Computed values

Li₂H₆PtO₆ (space group P-3), 2D sheet, layer count 2 / MACE-MPA-0+D3(BJ) (machine-learned potential) / cleaving energy 0.9 J/m²
Ag₄Au₄Pd(001) slab (space group I4/mmm), film 8.0 angstroms in thickness / PBEsol / surface formation energy 1.3 J/m²
Ga5Al3As6Sb2 (space group Pm), neutral As vacancy (site 6 of 6), 32-atom cell / AM05 / calculated energy gap between occupied and unoccupied states 0.000 eV
BiSb₂GaTe₆ (space group Cm), neutral Te monovacancy (V_Te) (site 5 of 6), 30-atom cell, μi = μi(pure element) / r2SCAN+rVV10 (remark: doubtful: it includes the strain energy of another functional's geometry) / defect formation energy 1.2 eV